Computed values

optB88-vdW//rev-vdW-DF2 gives CH₃CH(O)CHN(CH₂)CH₂ adsorbed on the Si-terminated NiSi₂(111) surface (remark: the same calculation in rev-vdW-DF2 missed its lab check) an E_f (vs. CH₄(g), NH₃(g), H₂O(g), H₂(g)) of 3.65 eV.
transition-state theory on optB88-vdW//r2SCAN+rVV10 predicts that the reaction [C5H7O2]* + Ru(PhEt)(Et-chd) → [C5H7O2]Ru(PhEt)* + Et-chd (Ru(PhEt)(Et-chd) = (1-ethyl-1,4-cyclohexadiene)(ethylbenzene)ruthenium) at a full inhibitor layer of acetylacetone (enol) (bound by Hacac + NH2* → C5H7O2* + NH3; 3.4 per nm²) on amorphous Si₃N₄ with 4.3×10¹⁴ cm⁻² NH₂ and 4.3×10¹⁴ cm⁻² NH (1.16 nm² slab cell, gas phase at 10 Pa) (remark: not checked against measurements; crowded by its periodic images; from a constrained structure, not a true saddle; its edge-sharing tetrahedra may be unusually reactive; one patch of a glass that a learned potential made; the products lie above the transition state; the slab has a lower form; with estimated vibrations) has an Arrhenius activation energy of the surface reaction starting from the adsorbed state at 250 °C of 2.17 eV and a log10 k_fwd (k_fwd in s⁻¹, adsorbed reactant) at 250 °C of -5.4.
rev-vdW-DF2 gives the reaction Ru(CH2CHCH2)* + O* → Ru(CH2CCH2)* + OH* on Ru(0001) (remark: this method puts whole depositions too far uphill) a reaction energy with each species adsorbed separately of 0.60 eV.
PBEsol on r2SCAN geometries gives Pt migration by the vacancy mechanism in TaSi2 in P6222 (on Ta's site, paired with a vacancy of Ta) (remark: not checked against measurements; an upper bound; activation energies built on it missed their lab check) a migration energy along [001] of 5.65 eV, an upper-bound activation energy for migration in three dimensions of 6.00 eV and a highest saddle-point energy for solute jumps, relative to the most stable solute–vacancy pair of 1.96 eV.
CCSD(T)//ωB97X-D3(BJ) gives the gas-phase dissociative ionization e⁻ + ZrI2 → ZrI⁺ + I + 2 e⁻ (remark: not checked against measurements) a thermochemical threshold at 0 K of 10.33 eV.
r2SCAN+rVV10 gives antipolar Pbca ZrO₂ co-doped with 6.25% La and 3.12% Ti on the cation sublattice and charge-compensated by 1.56% vacancies on the O sublattice (unstressed, disorder represented by a single Zr₂₉La₂TiO₆₃ quasirandom cell) (remark: not checked against measurements) an energy relative to the polar orthorhombic Pca2_1 phase of -9.4 meV per formula unit.
LAK on r2SCAN geometries predicts that an In atom (bonded to 5 O; to 6 O without the defect; 2.54 Å from the defect) at an O vacancy (charge +2; the missing O was bonded to 4 In; nearest metals In at 2.3 Å, In at 2.5 Å, In at 2.5 Å, In at 2.6 Å and In at 3.1 Å) in amorphous In₂O₃ (a-In₂O₃) (remark: such values missed their lab check, which had only other elements; a learned potential made the glass) has a QCC C_Q for In-115 of 207 MHz.
GGA-PBEsol gives brookite TiO2 with 1 Al for Ti and 1 Cl for O in 8 formula units (most favorable arrangement found, no external stress) (remark: the same calculation in r2SCAN+rVV10 missed its lab check; these methods wrongly put other TiO2 phases below rutile; the brookite cell's phonons weren't tested) a total-energy difference (this phase minus rutile) of -37.0 meV per formula unit.
HSE gives interstitial O in amorphous Ga-Zn-O with an Ga/Zn atomic ratio of 5/1 (O_a–O_b peroxo species when q = 0, r(O_a–Ga) = 2.00 Å, r(O_a–Zn) = 2.32 Å, r(O_b–Ga) = 1.89, 1.93 Å) (remark: a learned potential made the glass; not checked against measurements, and a related check on crystals missed; the RPA puts such levels lower in energy; one site in one model) an E_CBM - E(2-/0) of 1.70 eV.
CCSD(T)//ωB97X-D3(BJ) gives the gas-phase dissociative electron attachment e⁻ + InMe(SMe) → In(SMe) + CH3⁻ (remark: not checked against measurements) a thermochemical threshold at 0 K of 0.77 eV.
PBEsol ΔSCF on r2SCAN+rVV10 geometries predicts that a surface Cl atom (bonded to Si of the adsorbate; 2.8 Å above the adsorbate-free surface's top heavy atom) beside reacted SiH2I2 (split into ClH2ISi (with Cl from the slab, with no bond to the surface) and I (on Si)) on Cl-terminated Si(100)-(2×1) (one Cl per dimer atom) (surface coverage 0.85 nm⁻²) (remark: its lab check passed, but had no case like this; other products may be lower) has a binding energy Eb of the chlorine 2p3/2 level with respect to the vacuum level of the surface without adsorbates (calibrated to one measured line) of 205.31 eV.
HSE06 on r2SCAN geometries gives an In atom (bonded to 5 O; 2.49 Å from the defect) at interstitial H (charge +1; as a hydroxyl; nearest metals Zn at 2.5 Å, In at 2.5 Å, Ga at 2.5 Å, Zn at 2.6 Å and In at 2.7 Å) in amorphous oxide with a metal composition of In:Ga:Zn = 1:3:2 (remark: such values missed their lab check, which had only other elements; a learned potential made the glass) a QCC C_Q for In-115 of 224 MHz.
HSE predicts that the N_{O}–B_{Si} center in low quartz (silicon dioxide) (charge 0, spin 1, about C1 symmetry, nucleus: O with 2 Si at 1.59 to 1.62 Å, 2.63 Å from the atom with the most spin) (remark: the ground state is unsure; HSE06, which gave the structure, may spread the hole too far) has a ¹⁷O principal hyperfine coupling constant (smallest in magnitude) of -4.33 MHz, an intermediate-magnitude principal value of the ¹⁷O hyperfine tensor of -5.25 MHz, a ¹⁷O HFC principal value Aii (greatest in magnitude) of -12.0 MHz and an A_iso^core(¹⁷O) of 1.98 MHz.
ωB97M-V//ωB97X-D3(BJ) predicts that the gas-phase ion-pair formation e⁻ + GaBr3(thf) → GaBr3⁻ + THF⁺ + e⁻ (thf: tetrahydrofuran) (remark: not checked against measurements) has a thermochemical threshold at 0 K of 8.35 eV.
CCSD(T)//PBE0-D3(BJ) gives the gas-phase reaction SiMe2Cl2 + H2O → SiMeCl2(OH) + CH4 a ΔrH(298 K) of -102.4 kJ/mol.
rev-vdW-DF2 predicts that an ordered monolayer of the phosphonic acid C8H19O3P (R-PO(OH)2 → RPO3* + H2, R = octyl) on adsorbate-free W(110) surface (4.72 × 10¹⁴ molecules/cm², 1 per cell) (remark: this kind of calculation missed its lab check; such tilts were far too large) has a chain tilt angle from the surface normal of 34 °.
r2SCAN+rVV10 predicts that the reaction FC6H4NH2 → C6H5FN* + H* (by N-H scission) on Cu(111) (clean surface) (0.88 nm² of surface per supercell) (remark: this method missed its lab check on barriers) has a reaction barrier from the adsorbed state of 1.48 eV and a transition-state energy relative to the separated reactants of 0.30 eV.
r²SCAN predicts that the V_{S} defect in 2H-molybdenum(IV) sulfide (polytype 2H, measured unit-cell dimensions, charge q = 0) (remark: the vacancy's electrons may be shared out unevenly) has a mean QTAIM charge q(Mo) of 3 atoms 2.4 Å from the centre of the defect of 1.09 e, a mean QTAIM charge q(S) of 6 atoms 3.1 Å from the centre of the defect of -0.64 e, a Bader atomic charge at a single S site (distance to defect centre: 3.2 Å) of -0.65 e, a mean QTAIM charge q(S) of 3 atoms 3.6 Å from the centre of the defect of -0.62 e, a mean QTAIM charge q(Mo) of 2 atoms 3.9 Å from the centre of the defect of 1.24 e and a Bader atomic charge at a single Mo site (distance to defect centre: 4.0 Å) of 1.23 e.
transition-state theory on r2SCAN+rVV10 gives the etch step *InCl2 + Cl2(g) → *InCl2-Cl + Cl (on 1 As and 1 In) (Cl2 splitting its Cl-Cl bond; once the site has reacted with 2 Cl2) on clean In₀.₅Ga₀.₅As(110) (periodic surface cell, 1.46 nm² in area) (remark: not checked against measurements; a barrierless path may exist; a lower path may exist; a surface atom is also pulled from its site; the alloy is an ordered stand-in; the saddle may be that of another motion) a lg(r/s⁻¹) per free surface site at 600 °C, starting from the gas at a pressure of 1 Torr of 4.6, a decadic logarithm of the reaction rate constant in s⁻¹ for an intermediate passing over the barrier at 25 °C of 7.1, a decadic logarithm of the reaction rate constant in s⁻¹ for an intermediate passing over the barrier at 250 °C of 9.2 and a decadic logarithm of the reaction rate constant in s⁻¹ for an intermediate passing over the barrier at 600 °C of 10.4.
r²SCAN gives antipolar o-HfO₂ (Pbca) doped with 3.12 cat.% La and with F on 1.56% of the anion sites (unstressed, disorder represented by a single Hf₃₁LaO₆₃F quasirandom cell) (remark: not checked against measurements) an energy relative to the polar orthorhombic Pca2_1 phase of -15.1 meV per formula unit.
ωB97M-V//ωB97X-D3(BJ) predicts that the gas-phase dissociative ionization e⁻ + B(tBu)Cl2 → B(tBu)Cl + Cl⁺ + 2 e⁻ (remark: not checked against measurements) has a thermochemical threshold at 0 K of 18.29 eV.
a collision-limit estimate on CCSD(T)//PBE0-D3(BJ) gives the gas-phase reaction Zn(dmap)2 → Zn(dmap) + dmap (dmap: 1-dimethylamino-2-propoxo) (remark: not checked against measurements) a log₁₀ of the upper-bound high-pressure-limit rate coefficient in s⁻¹ at 200 °C of -27.9, a log₁₀ of the upper-bound high-pressure-limit rate coefficient in s⁻¹ at 300 °C of -19.2 and a log₁₀ of the upper-bound high-pressure-limit rate coefficient in s⁻¹ at 400 °C of -13.1.
transition-state theory on rev-vdW-DF2//r2SCAN+rVV10 predicts that the reaction [C5H4N]* + Ru(EtCp)(dmpd) → dmpd* + [C5H4N]Ru(EtCp)* (Ru(EtCp)(dmpd) = (2,4-dimethylpentadienyl)(ethylcyclopentadienyl)ruthenium) at a full inhibitor layer of pyridine (bound by pyridine → C5H4N* + ½ H2; 4.5 per nm²), less one molecule per cell, on clean TiN(100) (1.78 nm² slab cell, gas phase at 10 Pa) (remark: not checked against measurements; a structure isn't fully relaxed; from a constrained structure, not a true saddle; its electronic state is in doubt; with estimated vibrations) has a log10 k_fwd (k_fwd in s⁻¹, adsorbed reactant) at 250 °C of -52.6.
LC-ωPBE-D3(BJ)/SMD//B3LYP-D4 predicts that Si–Ge bond cleavage in SiH₂(GeH₃)-GeH₃ (a cluster model of SiGe) by H₂F₃⁻ in aqueous solution (with 3 extra explicit water molecules and 1 M etchant, via an associative route) (remark: this method missed its lab check) has a Gibbs free energy of the reactant complex relative to the separated reactants at 25 °C of 29.0 kJ/mol, a ΔG‡(TS1) relative to separated reactants (Si–F formation + 2 H transfers, 25 °C) of 74.3 kJ/mol, a Gibbs free energy at 25 °C of adduct intermediate Int1 referenced to the infinitely separated reactants of 68.4 kJ/mol, a relative Gibbs energy ΔG of INT2 (bond cleaved, incoming group bound to the central atom, 25 °C, separated reactants as zero) of 105.8 kJ/mol, a free energy at 25 °C of the third activated complex (4 hydrogen transfers) with the separated reactants taken as zero of 105.8 kJ/mol and a product-complex free energy at 25 °C, referenced to the free reactants of -33.5 kJ/mol.
PBE0-D3(BJ)//ωB97X-D3(BJ) gives gaseous Ta(O)H⁺ (doublet, cation of: hydridooxotantalum) (remark: a ground state's spin is unsure) an electronic spin-state splitting E_quartet − E_doublet of 0.11 eV.
PBEsol ΔSCF on r2SCAN+rVV10 geometries predicts that a C atom (bonded to 3 H and O) of intact adsorbed SiMe3(OMe) on a-HfO₂ functionalized with OH at 6.7 groups/nm² (surface coverage 0.84 nm⁻²) (remark: not checked against measurements; one small patch, and a learned potential made the glass) has a core-level C 1s binding-energy shift (relative to C bonded to 3 H and O in gaseous SiMe3(OMe)) of -1.07 eV.
r2SCAN+rVV10//rev-vdW-DF2 predicts that the CH₃N(CH₂)CH₃* + O* → CH₃N(CH₂)CH₂* + OH* step on the (110) surface of Mo (remark: not checked against measurements) has a reaction energy with each species adsorbed separately of 0.57 eV.
LAK ΔSCF on r2SCAN geometries predicts that an O atom (of a hydroxyl; neighbours Zn at 1.95 Å (which has 4 O), Zn at 2.07 Å (4 O), In at 2.35 Å (6 O); H at 0.969 Å; 0.97 Å from the defect) at interstitial H (charge +1; as a hydroxyl; nearest metals Zn at 2.4 Å, Zn at 2.5 Å, In at 2.7 Å, Ga at 3.5 Å and In at 3.6 Å) in amorphous InGaZnO4 of low density (5.24 g/cm³) (remark: a learned potential made the glass; without the cell's charged background, about 0.2 eV higher per unit of positive charge) has an O 1s core-level binding energy shift relative to the O average in the defect-free film of 2.17 eV.
RPBE predicts that ruthenium monoaluminide in Pm3̄m, No. 221 (uniaxial strain εzz, z ⊥ (110), εxx = εyy = εxy = 0) (remark: not checked against measurements; in r2SCAN an instability sets in before the peak) has a σ_ideal (uniaxial strain, first true-stress peak) of 33.2 GPa and a critical engineering strain εc at peak tensile stress of 24 %.
r2SCAN-D4//ωB97X-D3(BJ) gives the reaction POF₂(g) → POF(g) + F(g) (remark: not checked against measurements) a D_0 of 3.53 eV.
PBE0-D3(BJ)//ωB97X-D3(BJ) predicts that the gas-phase dissociative ionization e⁻ + CoHCl2 → CoHCl⁺ (rearranged) + Cl + 2 e⁻ (remark: not checked against measurements) has a thermochemical threshold at 0 K of 11.34 eV.
DFT-LDA predicts that r-TiO₂ (rutile phase) ((100) film strained 25% of the way to the lattice of SnO2, space group Pnn2, the ideal rutile cell's axes) (remark: not checked against measurements) has a length of lattice vector a of 4.463 angstrom, a unit cell parameter b of 4.595 angstrom, a length of lattice vector c of 2.987 angstrom and a V/Z of 30.63 Å³.